DFT results

CsY₂CAs in P4mm; PBEsol (remark: doubtful); effective mass of electrons 0.58 m0
GeInSbTe4, sheet, on the lattice of GeBiSbTe4; PBEsol; effective mass of electrons 0.24 m0
Sc₇InN₈ in P2/m; mBJ (remark: doubtful); effective mass of electrons 0.41 m0
CO₂ (carbon dioxide) in C2, (001) biaxial strain, ε = -3%; PBEsol (remark: doubtful); effective mass of electrons 2.30 m0